Crystal  Symmetry  Case  Functional  Remark  Result  expt.
Ge₅Si₂C  P3m1  (112̄0)-oriented surface, thickness t = 5.6 Å  DFT-LDA  doubtful  density of states within about 0.2 eV of the Fermi level 0.228 states/eV per atom  -
MnFeGaAs  P2₁  (001)-oriented surface, thickness t = 14.0 Å  GGA-PBEsol  -  density of states within about 0.2 eV of the Fermi level 0.790 states/eV per atom; spin polarisation near the Fermi level -30.85 %; largest spin moment on one atom 2.632 μB  -
ZnAg3  P63/mmc  (0001) surface, 9.3 Å film  DFT-LDA  doubtful  density of states within about 0.2 eV of the Fermi level 0.303 states/eV per atom  -
Au₃CuSn₄  C2/m  -  DFT-LDA  -  density of states within about 0.2 eV of the Fermi level 0.327 states/eV per atom  -
rock-salt ErAs  -  -  GGA-PBEsol  not the ground state  density of states within about 0.2 eV of the Fermi level 3.759 states/eV per atom; mean Fermi velocity 0.700 10⁵ m/s; spin polarisation near the Fermi level -90.60 %; largest spin moment on one atom 2.634 μB  -
NbIrSi  Pnma  (001)-oriented surface, thickness t = 10.9 Å  PW91  -  density of states within about 0.2 eV of the Fermi level 0.698 states/eV per atom  -
ZrTaS2Se2  Pm  sheet, 3 layers  r2SCAN+D3(BJ)  doubtful  density of states within about 0.2 eV of the Fermi level 0.396 states/eV per atom  -
VW₂Si₆  Immm  -  GGA-PBE  -  density of states within about 0.2 eV of the Fermi level 0.295 states/eV per atom  -
ordered Zr₀.₅Ti₀.₅Si₂  C2/m  (110)-oriented surface, thickness t = 10.5 Å  DFT-LDA  -  density of states within about 0.2 eV of the Fermi level 0.424 states/eV per atom  -
B11 ZrAg  P4/nmm  (100)-oriented surface, thickness t = 6.9 Å  GGA-PBEsol  -  density of states within about 0.2 eV of the Fermi level 0.942 states/eV per atom  -
C38-type MnAlGe  -  (100)-oriented surface, thickness t = 3.9 Å  DFT-LDA  -  density of states within about 0.2 eV of the Fermi level 0.891 states/eV per atom; spin polarisation near the Fermi level -51.66 %; largest spin moment on one atom 3.396 μB  -
ζ-Fe₂N  -  (001)-oriented surface, thickness t = 7.1 Å  GGA-PBEsol  -  density of states within about 0.2 eV of the Fermi level 0.997 states/eV per atom; spin polarisation near the Fermi level -35.48 %; largest spin moment on one atom 2.447 μB  -
CsCl-type GdCd  -  -  r²SCAN  -  density of states within about 0.2 eV of the Fermi level 0.574 states/eV per atom; mean Fermi velocity 4.919 10⁵ m/s; spin polarisation near the Fermi level 1.29 %; largest spin moment on one atom 7.363 μB  -
BaIn₂SiGe  I4mm  (100)-oriented surface, thickness t = 6.9 Å  r²SCAN  doubtful  density of states within about 0.2 eV of the Fermi level 0.287 states/eV per atom  -
fluorite-type CoSi2  Fm-3m  (111) surface, 12.3 Å film  GGA-PBEsol  -  density of states within about 0.2 eV of the Fermi level 0.518 states/eV per atom  -
Hf2TiC3  I4/mmm  (110) surface, 4.5 Å film  GGA-PBEsol  -  density of states within about 0.2 eV of the Fermi level 0.181 states/eV per atom  -
antifluorite Ir₂P  -  (111)-oriented surface, thickness t = 16.1 Å  GGA-PBEsol  doubtful  density of states within about 0.2 eV of the Fermi level 0.357 states/eV per atom  -
Ta  -  (110)-oriented film, roughly 14 angstroms thick  GGA-PBEsol  -  density of states within about 0.2 eV of the Fermi level 1.278 states/eV per atom  -
FeCo  Cmmm  -  GGA-PBE  -  density of states within about 0.2 eV of the Fermi level 0.857 states/eV per atom; mean Fermi velocity 3.610 10⁵ m/s; spin polarisation near the Fermi level -64.49 %; largest spin moment on one atom 2.612 μB  Fe0.5Co0.5 (alloy): ordered moment = 2.9 μB (for Fe, neutron diffraction)
C54 TiGe₂  -  (100)-oriented surface, thickness t = 6.2 Å  GGA-PBEsol  -  density of states within about 0.2 eV of the Fermi level 0.858 states/eV per atom  -
TiGaSb  Fdd2  (100)-oriented surface, thickness t = 3.9 Å  GGA-PBEsol  -  density of states within about 0.2 eV of the Fermi level 0.650 states/eV per atom  -
In2GaSb3  P3m1  -  GGA-PBE  doubtful  density of states within about 0.2 eV of the Fermi level 0.022 states/eV per atom  -
AuCu₂  P3̄m1  (112̄0)-oriented surface, thickness t = 4.2 Å  GGA-PBE  doubtful  density of states within about 0.2 eV of the Fermi level 0.412 states/eV per atom  -
B1 SiC  -  (001)-oriented surface, thickness t = 8.1 Å  PW91  -  density of states within about 0.2 eV of the Fermi level 0.302 states/eV per atom  -